DFT results

Task: estimate the DFT-r2SCAN result for Si3Y5(0001) surface in P63/mcm.
Answer: work function 2.38 eV
In experiments on Si3Y5 (P63/mcm), the work function is 3.5 eV.

Task: estimate the DFT-r2SCAN result for InN2Ti3 in P63/mmc.
Answer: elongation of the equilibrium shape 1.19, flatness of the equilibrium shape 1, share of the equilibrium shape on its main form of face 40 %, mean surface energy of the equilibrium shape 1.70 J/m², formation energy of a 5 nm particle -1.272 eV per atom and sphericity of the equilibrium shape 0.93

Q: What does r2SCANh give for PtAs2 in Pa-3?
A: The calculated least direct gap is 1.56 eV, the density is 10.68 g/cm³ and the energy above competing phases is -357 meV/atom.
Experimentally, PtAs2 (Pa-3) has a density of 10.58 g/cm³ (sperrylite, 298 K).

Q: What does DFT-r2SCAN give for Ge2NiY3Zn3 in P-62m?
A: The density is 6.51 g/cm³, the energy above competing phases is -14 meV/atom, the cohesive energy is 3.95 eV/atom and the states at Fermi level is 0.36 per eV per atom.

Task: estimate the r2SCAN+rVV10 result for Ga4Sb2SnTe(110) surface in I-4.
Answer: surface energy 0.69 J/m²

Q: What does r2SCAN+rVV10 give for Ba2La2Se5(100) surface in Cmce?
A: The surface energy is 0.59 J/m².

Q: What does G0W0@r2SCAN (with r2SCAN's spin-orbit coupling added) give for ordered Ta0.5Nb0.5O2 in C2/m?
A: The calculated least direct gap by G0W0 with spin-orbit coupling is 1.12 eV and the calculated excess of the least direct gap over the band gap by G0W0 with spin-orbit coupling is 0.29 eV.

Task: estimate the DFT-r2SCAN result for AsGeSe in Pnna.
Answer: electronic permittivity by r2SCAN 8.71

Task: estimate the DFT-r2SCAN result for Heusler Rh2MnSn in Fm-3m.
Answer: formation energy -0.60 eV per atom

Q: What does DFT-r2SCAN give for CaCu9Si2(411) surface in I41/amd?
A: The surface energy is 1.52 J/m².

Task: estimate the DFT-r2SCAN result for Eu4H9(112) surface in I4/mmm.
Answer: surface energy 0.57 J/m²

Task: estimate the DFT-r2SCAN result for BLuPt3 in P4mm.
Answer: elongation of the equilibrium shape 1, flatness of the equilibrium shape 1.17, mean surface energy of the equilibrium shape 1.58 J/m², formation energy of a 5 nm particle -0.781 eV per atom and sphericity of the equilibrium shape 0.93

Q: What does DFT-r2SCAN give for AgCu2Se4Ta(103) surface in P-42m (remark: may be polar)?
A: The surface energy is 0.54 J/m².

Q: What does B3LYP give for As8BiIn3O32Y4 in I-42m?
A: The formation energy is -1.97 eV per atom.

Q: What does DFT-r2SCAN give for CrIr2V(111) surface in P4/mmm?
A: The surface energy is 2.36 J/m².

Q: What does DFT-HSE06 give for Bi5KNb4O18 in Cm?
A: The calculated band gap is 4.06 eV.

Q: What does DFT-r2SCAN give for K2MgWO2(PO4)2 in P1?
A: The magnetic moment is 0.00 μB per atom.

Q: What does DFT-r2SCAN give for Cu3Ho3Sb4(310) surface in I-43d (remark: perhaps lowered by a distortion)?
A: The surface energy is 1.04 J/m².

Task: estimate the DFT-r2SCAN result for a neutral S vacancy in CdBeS2 in I-42d.
Answer: change of the net moment by a vacancy 0.00 μB

Task: estimate the DFT-r2SCAN result for GeRhZr(201) surface in Pnma.
Answer: surface energy 2.00 J/m²

Task: estimate the DFT-HSE06 result for Al11O24Se2Sr8Tl in P-4.
Answer: formation energy -2.94 eV per atom

Task: estimate the r2SCAN+rVV10 result for SbTeTh in P4/nmm.
Answer: volume 29.8 Å³ per atom

Q: What does r2SCAN+rVV10 give for Ag4Bi2O5 in Pnna?
A: The magnetic moment is 0.00 μB per atom.

Q: What does DFT-r2SCAN give for GaNb5Sb2(110) surface in I4/mcm?
A: The surface energy is 1.69 J/m².

Q: What does r2SCAN+rVV10 give for kesterite-type copper zinc tin selenide?
A: The elongation of the equilibrium shape is 1.13, the flatness of the equilibrium shape is 1, the share of the equilibrium shape on its main form of face is 39 %, the mean surface energy of the equilibrium shape is 0.59 J/m², the formation energy of a 5 nm particle is -0.355 eV per atom and the sphericity of the equilibrium shape is 0.95.

Q: What does r2SCAN+rVV10 give for Sc2SrTe4 in Pnma?
A: The density is 5.32 g/cm³, the energy above competing phases is -7 meV/atom and the cohesive energy is 4.53 eV/atom.

Q: What does DFT-r2SCAN give for a neutral Nb vacancy in Nb5Ga3 in I4/mcm (Nb-rich)?
A: The formation energy is 2.55 eV.

Task: estimate the r2SCAN+rVV10 result for BaPtGa3 in Cmcm.
Answer: bulk modulus 72 GPa

Task: estimate the r2SCAN+rVV10 result for I2La2N in R-3m.
Answer: exfoliation energy 16.48 meV/Å²

Task: estimate the DFT-HSE06 result for ZrSnO4 in Cmmm.
Answer: calculated least direct gap 3.96 eV, density 6.10 g/cm³ and energy above competing phases 35 meV/atom

Q: What does DFT-r2SCAN give for α-Ga2O3 in R-3c (no spin)?
A: The density is 6.46 g/cm³ and the cohesive energy is 4.91 eV/atom.
In experiments on Ga2O3 (C2/m), the cohesive energy is 4.94 eV per atom (heats of formation). In experiments on Ga2O3 (α, R-3c), the density is 6.44 g/cm³ (X-ray density).

Q: What does r2SCAN+U give for Ba7Cu24O32Sc in Cm?
A: The calculated band gap is 0.00 eV.